Computed values

In4Te2SeS (P3m1), -0.5% biaxial strain in the (0001) plane; hybrid DFT (HSE06); calculated smallest direct gap 0.640 eV
Hf3ZrMo8 (R3m); DFT (PBEsol) (remark: without LO-TO splitting); top optical phonon 341 cm-1
Ga₃As₂Bi (I-4m2); PBE+D3(BJ); calculated band gap 0.00 eV
Pb₂InNbO₆ (Amm2), +1% biaxial strain in the (100) plane; DFT (PBE); hole mass (harmonic mean over directions) 0.794 m_e; energy relative to the unstrained cell 0.630 meV/atom; mean in-plane stress, positive in tension 0.891 GPa
Al3NP2 (P3m1); DFT-LDA; elastic constant C44 46.11 GPa; Poisson's ratio (Hill average) 0.283; Vickers hardness (empirical estimate) 8.005 GPa; longitudinal speed of sound in a polycrystal 8.146 km/s; transverse speed of sound in a polycrystal 4.480 km/s; elastic Debye temperature 584.7 K
Mg₄Zn₃O₇ (Cm), -1.5% uniaxial strain along [001]; DFT (PBEsol); volume 9.4 Å³/atom
Sc₅Al₂N₇ (C2/m); DFT (PBEsol) (remark: doubtful: the gap is so narrow that the bands may be inverted); hole mass (harmonic mean over directions) 0.400 m_e
Sr2ZrRuO6 (P4/mmm); DFT (PBEsol) (remark: not the ground state); lattice constant a 4.014 Å; lattice constant c 8.045 Å; density 5.937 g/cm³; mean distance to the nearest neighbour 2.149 Å
Cu₂PF (R-3m), at 6 GPa; DFT-LDA; density of states within about 0.2 eV of the Fermi level 0.296 states/eV per atom; mean Fermi velocity 6.492 10⁵ m/s
Cu2FCl (P4/mmm); DFT (PBEsol) (remark: doubtful); density of states within about 0.2 eV of the Fermi level 0.056 states/eV per atom
RhPtO₄ (Pmmm), -1.2% biaxial strain in the (001) plane; DFT (PBEsol); density of states within about 0.4 eV of the Fermi level 0.556 states/eV per atom
Li₂FeNi₃O₈ (R-3m), +1.5% biaxial strain in the (0001) plane; DFT-LDA; lattice constant a 5.689 Å; lattice constant c 13.48 Å; density 4.927 g/cm³; mean distance to the nearest neighbour 1.877 Å; shortest distance from O to its first shell of neighbours 1.864 Å; longest distance from O to its first shell of neighbours 1.933 Å
ordered Ge₀.₇₅Si₀.₂₅ (P-6m2), +1.5% uniaxial strain along [0001]; GFN1-xTB (tight binding) (remark: without LO-TO splitting); top optical phonon 324 cm-1
YAl₅N₆ (P-3m1), on the lattice of YGa5N6; DFT (PBEsol); mean electron mass 0.57 m_e
ordered Cd₀.₅Zn₀.₅S (R3m), -2% biaxial strain in the (0001) plane; PET-OMAD-S (machine-learned potential); volume 21.3 Å³/atom
ilmenite-type ZnTiO3 (R-3), +1.6% uniaxial strain along [11-20]; PET-MAD-S 1.6 (machine-learned potential); volume 10.3 Å³/atom